According to r2SCAN+rVV10, an F atom (bonded to H, and to Ti of the surface; donating an H bond to O) of intact adsorbed HF on clean anatase-TiO$_2$(101) slab (areal coverage of 0.86 per square nanometer) has a bond length F-H of 0.95 Å, a bond length F-Ti (to the surface) of 2.38 Å, a hydrogen-bond length from H to its acceptor (donated to O) of 1.85 Å and a height above the adsorbate-free surface's top heavy atom of 1.1 Å.